DFT results

Formula & Symmetry & Case & Method & Remark & Surface energy σ [J m⁻²] \\
\hline
Ti$_{2}$NbSb (110) surface & P4/mmm & 4.9 Å film & HSE & doubtful: it includes the strain energy of another functional's geometry & 1.44 \\